Simulation summary

crystal & case & theory & remark & result \\
\hline
amorphous In-Ga oxide (In:Ga = 1:1) & O atom (bonded to 2 In and 1 Ga; 2.83 Å from the defect) at an O vacancy holding one H (charge -1; as H on metal; the missing O was bonded to 3 In; nearest metals In at 1.7 Å, In at 1.9 Å, In at 2.4 Å, Ga at 3.4 Å and In at 3.4 Å) & HSE06 on r²SCAN geometries & such values missed their lab check; a learned potential made the glass; metals trap two of the electrons, and in HSE06 such forms are almost never as stable as charge +1 & NQCC C_Q for ¹⁷O 4.95 MHz \\
a-InGaZnO$_4$ cooled at a rate of 270 × 10¹² K/s & O atom (bonded to 2 In and 2 Zn at 2.01 to 2.22 Å), quenched structure 8, no defects & HSE06 on r²SCAN geometries & such values missed their lab check; a learned potential made the glass & NQCC C_Q for ¹⁷O 1.48 MHz \\
Ga$_2$O$_3$ in the amorphous phase & O atom (bonded to 4 Ga; 2.77 Å from the defect) at interstitial H (charge -1; as H on metal; nearest metals Ga at 1.6 Å, Ga at 2.8 Å, Ga at 2.9 Å, Ga at 3.0 Å and Ga at 3.2 Å) & LAK on r²SCAN geometries & such values missed their lab check; a learned potential made the glass; usually not the lowest form at this charge & NQCC C_Q for ¹⁷O 3.02 MHz \\
amorphous 1:1:2 indium-gallium-zinc oxide & O atom (bonded to 1 Ga and 2 Zn; 3.97 Å from the defect) at interstitial H (charge +1; as a hydroxyl; nearest metals Ga at 2.4 Å, Zn at 2.6 Å, Zn at 2.8 Å, Ga at 2.8 Å and In at 3.0 Å) & HSE06 on r²SCAN geometries & such values missed their lab check; a learned potential made the glass & NQCC C_Q for ¹⁷O 4.25 MHz \\
amorphous indium zinc oxide with an atomic In:Zn ratio of 1:1 & O atom (bonded to 3 In and 1 Zn at 1.93 to 2.50 Å), quenched structure 2, no defects & HSE06 on r²SCAN geometries & such values missed their lab check; a learned potential made the glass & NQCC C_Q for ¹⁷O 2.91 MHz \\
amorphous In-Ga-Zn oxide (In:Ga:Zn = 10:1:1) & O atom (bonded to 4 In at 2.15 to 2.30 Å), defect-free, quenched sample 3 & LAK on r²SCAN geometries & such values missed their lab check; a learned potential made the glass & NQCC C_Q for ¹⁷O -1.17 MHz \\
amorphous 2:1:1 indium-gallium-zinc oxide & O atom (bonded to 2 In and 1 Ga; 2.87 Å from the defect) at an O vacancy (charge +2; the missing O was bonded to 3 In and 1 Zn; nearest metals In at 2.2 Å, In at 2.6 Å, Zn at 2.7 Å, In at 2.7 Å and In at 3.3 Å) & LAK on r²SCAN geometries & such values missed their lab check; a learned potential made the glass; includes a lasting rearrangement of the glass & NQCC C_Q for ¹⁷O 3.20 MHz \\
amorphous Ga-Zn oxide (Ga:Zn = 1:2) & O atom (bonded to 4 Zn; 3.62 Å from the defect) at interstitial H (charge -1; as H on metal; nearest metals Zn at 1.6 Å, Zn at 1.7 Å, Zn at 2.9 Å, Ga at 3.0 Å and Zn at 3.2 Å) & r²SCAN & such values missed their lab check; a learned potential made the glass; usually not the lowest form at this charge & NQCC C_Q for ¹⁷O 1.47 MHz; asymmetry parameter of the nuclear quadrupole interaction 0.66 \\
amorphous 3:1:2 indium-gallium-zinc oxide & O atom (bonded to 1 In, 1 Ga and 1 Zn at 1.85 to 2.16 Å), quenched structure 7, no defects & LAK on r²SCAN geometries & such values missed their lab check; a learned potential made the glass & NQCC C_Q for ¹⁷O 4.18 MHz \\
In$_2$O$_3$ in the amorphous phase & O atom (bonded to 3 In at 2.01 to 2.09 Å), quenched structure 3, no defects & r²SCAN & such values missed their lab check; a learned potential made the glass & NQCC C_Q for ¹⁷O 4.79 MHz; asymmetry parameter of the nuclear quadrupole interaction 0.24 \\
amorphous gallium zinc oxide with an atomic Ga:Zn ratio of 5:1 & O atom (bonded to 2 Ga and 1 Zn; to 3 Ga and 1 Zn without the defect; 2.33 Å from the defect) at an O vacancy holding one H (charge -1; as H on metal; the missing O was bonded to 2 Ga and 2 Zn; nearest metals Ga at 1.4 Å, Ga at 1.7 Å, Ga at 2.1 Å, Ga at 3.0 Å and Ga at 3.6 Å) & LAK on r²SCAN geometries & such values missed their lab check; a learned potential made the glass; metals trap two of the electrons, and in HSE06 such forms are almost never as stable as charge +1 & NQCC C_Q for ¹⁷O 4.92 MHz \\
amorphous 3:2:1 indium-gallium-zinc oxide & O atom (bonded to 3 In and 1 Ga; 3.95 Å from the defect) at interstitial H (charge -1; as a hydroxyl; nearest metals Ga at 2.4 Å, Zn at 2.6 Å, In at 2.7 Å, Ga at 2.8 Å and In at 2.9 Å) & HSE06 on r²SCAN geometries & such values missed their lab check; a learned potential made the glass; it may ionize in a larger cell; metals trap two of the electrons, and in HSE06 such forms are almost never as stable as charge +1 & NQCC C_Q for ¹⁷O 2.50 MHz \\
amorphous indium gallium oxide with an atomic In:Ga ratio of 1:2 & O atom (bonded to 1 In and 2 Ga; 3.10 Å from the defect) at interstitial H (charge +1; as a hydroxyl; nearest metals Ga at 2.4 Å, In at 2.5 Å, Ga at 2.6 Å, In at 2.7 Å and Ga at 2.8 Å) & LAK on r²SCAN geometries & such values missed their lab check; a learned potential made the glass & NQCC C_Q for ¹⁷O 4.86 MHz \\
amorphous 1:3:2 indium-gallium-zinc oxide & O atom (bonded to 1 In, 1 Ga and 1 Zn; 2.98 Å from the defect) at interstitial H (charge -1; as a hydroxyl; nearest metals Ga at 2.4 Å, Zn at 2.7 Å, Ga at 2.9 Å, In at 3.1 Å and In at 3.2 Å) & HSE06 on r²SCAN geometries & such values missed their lab check; a learned potential made the glass; metals trap two of the electrons, and in HSE06 such forms are almost never as stable as charge +1; includes a lasting rearrangement of the glass & NQCC C_Q for ¹⁷O 5.52 MHz \\
amorphous In-Zn oxide (In:Zn = 2:1) & O atom (bonded to 3 In and 1 Zn at 2.01 to 2.23 Å), defect-free, quenched sample 2 & r²SCAN with semicore states & such values missed their lab check; a learned potential made the glass & NQCC C_Q for ¹⁷O -2.07 MHz \\